{"formula": "bare monoclinic HfO2(-111)", "case": "Cl atom (in Cl3Si; bonded to Si; one of 2 alike) of the adsorbed product of the step SiCl4 → SiCl3* + Cl*, coverage 0.76 per nm²", "xc": "r2SCAN ΔSCF on r2SCAN+rVV10 geometries", "remark": "not checked against measurements; the product may have lower forms", "Cl 2p3/2 binding energy shift relative to Cl bonded to Si in gas-phase SiCl₄ [eV]": -1.08, "Cl 2p3/2 CLS in the initial-state approximation, relative to Cl bonded to Si in isolated SiCl₄ molecules [eV]": -0.09, "final-state contribution to the Cl 2p3/2 core-level shift relative to Cl bonded to Si in gas-phase SiCl₄ [eV]": -0.99}